Calculated properties

When Ba$_2$BiO$_2$(AsO$_4$) (space group Cmc2$_1$) is calculated with DFT (PBEsol), the magnetic moment is 0.00 Bohr magnetons per atom.